SiBrI2* → SiI2* + Br* on the Mo/Si-terminated (110) surface of tetragonal MoSi2 was studied in rev-vdW-DF2, where its TS Br···Si distance (bond cleavage) equals 3.31 Å, its magnitude of the imaginary vibrational wavenumber at the saddle point, slab kept rigid equals 25 1/cm, its q_ads(TS), net Bader charge equals -0.63 e and its ΔZPE‡ (forward) equals -0.01 eV.